luzonite Ga3AlAs4 in P-43m, Pd on Al's site, an ordered alloy by G0W0 from r²SCAN + r²SCAN relaxation energies (remark: less sure for a partly filled d or f shell; a charge may not be stable; a doubtful quasiparticle; not converged with the cell's size; not checked against measurements) -> (2+/1+) defect level above the top of the valence band 0.14 eV
amorphous gallium-zinc oxide (1:5 Ga:Zn), Zn atom (bonded to 4 O; 3.09 Å from the defect) at an O vacancy holding one H (charge -1; as H on metal; the missing O was bonded to 4 Zn; nearest metals Zn at 1.6 Å, Zn at 1.8 Å, Zn at 2.1 Å, Zn at 2.3 Å and Zn at 3.1 Å) by HSE06 on r²SCAN geometries (remark: such values missed their lab check; a learned potential made the glass; it may ionize in a larger cell; metals trap two of the electrons, and in HSE06 such forms are almost never as stable as charge +1) -> ⁶⁷Zn quadrupolar coupling constant C_Q -20.4 MHz
Al(C2H5)2Br adsorbed on Al-terminated D023-ZrAl3(110) by detailed balance with unit sticking on rev-vdW-DF2 (remark: this method missed its lab check on binding energies; some starts fell apart, so it may be short-lived) -> log10(k_des/s⁻¹) at 200 °C 0.3, log10(k_des/s⁻¹) at 300 °C 3.3, log10(k_des/s⁻¹) at 400 °C 5.4
amorphous In-Ga-Zn-O (In:Ga:Zn = 1:4:1), O atom (neighbours Ga at 1.82 Å (which has 5 O), Zn at 1.90 Å (4 O), In at 2.12 Å (6 O); 4.23 Å from the defect) at an O vacancy holding one H (charge 0; as H on metal; the missing O was bonded to 3 Ga and 1 Zn; nearest metals Ga at 1.7 Å, Ga at 1.9 Å, Ga at 2.5 Å, Zn at 2.7 Å and Ga at 3.6 Å) by HSE06 on r²SCAN geometries (remark: a learned potential made the glass; it may ionize in a larger cell; this form is never the stable one in HSE06) -> local s spin magnetization inside the PAW sphere 0.009 electrons, p spin population ρp inside the atom's PAW sphere 0.046 electrons